| crystal | space group | case | theory | remark | closest cobalt–oxygen distance, charge state +5 [Å] | closest cobalt–oxygen distance, charge state +4 [Å] | closest cobalt–oxygen distance, charge state +3 [Å] | closest cobalt–oxygen distance, charge state +2 [Å] | closest cobalt–oxygen distance, charge state +1 [Å] | closest cobalt–oxygen distance, charge state 0 [Å] |
|---|---|---|---|---|---|---|---|---|---|---|
| polar orthorhombic hafnia | No. 29 | Co interstitial defect (Co_i) | DFT-HSE06 | this charge state isn't settled | 1.80 | 1.84 | 1.84 | 1.89 | 1.93 | 1.92 |